First-principles data

[vdW-DF-cx] intermetallic Sr4Ca3, film with its surfaces parallel to the (110) planes, ≈10-Å-thick layer, film plane {110} in the underlying cubic frame: electron work function = 1.23 eV